Computed values

HSE run on diamond (carbon), Au_C, charge -2, spin 1/2, about Cs symmetry, nucleus: Au with 7 C at 1.91 to 2.53 Å, part of the defect, 1.92 Å from the atom with the most spin (remark: transition-metal guests' couplings missed their lab check; the orbital term is left out, and may be large) finished: isotropic ¹⁹⁷Au hyperfine coupling a = -49.3 MHz, axial ¹⁹⁷Au hyperfine coupling b (A∥ = a + 2b) = 38.3 MHz
DD-PBE0 on HSE06 geometries run on diamond cubic Si [Fd-3m], Au on Si's site next to Bi on Si's site, charge -1, spin 1/2, about C1 symmetry, nucleus: Au with 3 Si at 2.35 to 2.38 Å and 1 Bi at 2.78 Å, part of the defect, 2.38 Å from the atom with the most spin (remark: transition-metal guests' couplings missed their lab check; the orbital term is left out, and may be large) finished: isotropic ¹⁹⁷Au hyperfine coupling a = -31.7 MHz, axial ¹⁹⁷Au hyperfine coupling b (A∥ = a + 2b) = 18.3 MHz